Calculated properties

amorphous InGaZnO4 with a low mass density of 4.75 g cm⁻³, In atom (neighbours O at 2.13, 2.15, 2.15, 2.24, 2.29 and 2.50 Å; nearest metal Ga at 3.09 Å; 2.07 Å from the defect) at an O vacancy (charge +1; the missing O was bonded to 1 In, 1 Ga and 2 Zn; nearest metals Ga at 2.0 Å, In at 2.1 Å, Zn at 2.7 Å, Zn at 2.8 Å and In at 3.3 Å) by DFT (r2SCAN) (remark: not checked against measurements; a learned potential made the glass; this method's Ga and In couplings were 30 to 70% too small in two measured radicals; the isotropic part lacks core polarization; this form is never the stable one in HSE06) -> isotropic part of the ¹¹⁵In hyperfine tensor 132 MHz, smallest-magnitude eigenvalue of the In-115 hyperfine matrix 131 MHz, principal value of A(¹¹⁵In) with the second-largest magnitude 132 MHz, principal hyperfine parameter Aii of ¹¹⁵In (largest in magnitude) 135 MHz